Within r²SCAN+rVV10, K3PaTe8 (space group I-42m) is found to have a mean Bader effective charge Q_B of K of 0.83 e, a mean Bader effective charge Q_B of Pa of 1.85 e and a mean Bader effective charge Q_B of Te of -0.54 e.